ZrRuPtIn (F-43m) by r²SCAN -> V/N 17.4 Å^3/atom
BaCaVF7 (P21/c) by r²SCAN+U -> mean Ba Bader volume 24.0 Å3, mean Ca Bader volume 11.6 Å3, mean V Bader volume 7.8 Å3, mean F Bader volume 14.2 Å3
La2Rh3PdSn2 (P3m1) by r²SCAN -> spectral width of the indefinite-permittivity range 0.00 eV, mean interband ε″ (800–2500 nm) 26
C20H14N6PdS4 (#2) by r²SCAN+rVV10 -> distance to the convex hull 277 meV atom⁻¹, cohesion energy 5.08 eV/atom, theoretical density 1.85 g/cm3
Rh5Zn6 intermetallic (#71) by r²SCAN -> elastic tensor component C11 270 GPa, elastic tensor component C12 139 GPa, elastic tensor component C13 96.4 GPa, elastic tensor component C22 217 GPa, elastic tensor component C23 130 GPa, elastic tensor component C33 255 GPa
Pb5Cu(SeO3)4Cl4 (C2/c) by HSE -> largest absolute integrated magnetization in any Cu atomic sphere 0.77 Bohr magnetons
scandium cobalt telluride Sc6CoTe2 (#189) by r²SCAN -> magnitude of the Co spin magnetic moment with spin-orbit coupling 1.11 Bohr magnetons
Na2AgNdI6 (R3) by r²SCAN+rVV10 -> energy offset between the first and second valence bands 0.00 eV
TlBH4 (#216) by r²SCAN -> V/N 13.0 Å^3/atom
rutile MoO2 (#136) by r²SCAN+U -> ωp 2.20 eV, root mean square (RMS) electron velocity on the Fermi surface 4.70 ×10⁵ m/s, ρλ 49.6 ×10⁻¹⁶ Ω m², lowest plasma frequency ωp 1.70 eV, max. plasma freq. 2.41 eV, product of resistivity and electron mean free path along the most favourable axis 42.8 ×10⁻¹⁶ Ω m²
LaCeAl2O6 (P4/mmm) by r²SCAN+U -> effective valence band density of states (300 K) 8.8e+20 cm⁻³, E(VB) − E(VB−1) in the spin channel of the valence-band maximum 1.92 eV, energy separation between the spin-up and spin-down valence-band maxima 1.98 eV
MoIr2 intermetallic (#63) by r²SCAN -> ωp 6.00 eV, root mean square (RMS) electron velocity on the Fermi surface 5.52 ×10⁵ m/s, ρλ 8.06 ×10⁻¹⁶ Ω m², lowest plasma frequency ωp 4.50 eV, max. plasma freq. 7.26 eV, product of resistivity and electron mean free path along the most favourable axis 5.70 ×10⁻¹⁶ Ω m²
C16H14BrNO2 (#4) by r²SCAN+rVV10 -> mh* (∥ b) 27 m_e, hole effective mass at 2° from the a axis 32 m_e
CuAs2O4 (P42/mbc) by r²SCAN -> electron density-of-states effective mass 9.9 m_e, 300 K effective density of conduction-band states NC 7.8e+20 cm⁻³, separation between the lowest conduction band and the next one of the same spin 0.00 eV, absolute energy difference between the majority- and minority-spin conduction band edges 1.58 eV, effective mass of holes 3.0 m_e, valence band DOS mass 8.4 m_e
Pd8Bi intermetallic (#139) by r²SCAN -> shear modulus 33.4 GPa, Young's modulus 93.9 GPa, Poisson's ratio ν 0.41, theoretical density 12.3 g/cm3, modulus of hydrostatic compression 166 GPa, universal elastic anisotropy index 3.8
MnN2H6Cl2 (#12) by r²SCAN+U+rVV10 -> distance to the convex hull 0.0 meV atom⁻¹, theoretical density 2.14 g/cm3